DFT results

| Formula | Space group | System | Theory | Result |
|---|---|---|---|---|
| Rh2Si | Pnma | Ga substituting for Si, 1 in 8 | HSE | electronic DOS in a window of about ±0.4 eV centered on the Fermi energy 0.469 states/eV per atom |
| tetragonal Ca5Ge3H | I4/mcm | neutral native hydrogen interstitial (H_i), 36 atoms per supercell | r²SCAN | electronic DOS in a window of about ±0.4 eV centered on the Fermi energy 0.434 states/eV per atom |
| tetragonal BiPt6Mg | P4/mmm | - | HISS | electronic DOS in a window of about ±0.4 eV centered on the Fermi energy 0.396 states/eV per atom |
| Cr23C6 | Fm-3m | Mo substituting for Cr (3-fold site), 1 in 23 | r2SCAN+rVV10 | electronic DOS in a window of about ±0.4 eV centered on the Fermi energy 0.765 states/eV per atom |
| Cr2Hf2C3 | R3m | - | rev-vdW-DF2 | electronic DOS in a window of about ±0.4 eV centered on the Fermi energy 0.534 states/eV per atom; largest local magnetic moment (spin contribution) 0.000 Bohr magnetons |
| Nb3Cr | Fm-3m | - | LDA | electronic DOS in a window of about ±0.4 eV centered on the Fermi energy 1.330 states/eV per atom |
| orthorhombic Ni5Co3 | Cmmm | aluminum atom occupying a nickel lattice site (Al_Ni) (site 3 of 3), sublattice concentration 1/20 | r²SCAN | electronic DOS in a window of about ±0.4 eV centered on the Fermi energy 0.938 states/eV per atom; spin polarisation near the Fermi level -70.05 %; cell spin magnetic moment 34.48 Bohr magnetons; largest local magnetic moment (spin contribution) 1.945 Bohr magnetons |
| tetragonal Pt7MgCa2P3 | I-4m2 | neutral platinum-on-phosphorus antisite (Pt_P) (4-fold site), 26 atoms per supercell | GGA-PBEsol | electronic DOS in a window of about ±0.4 eV centered on the Fermi energy 0.362 states/eV per atom |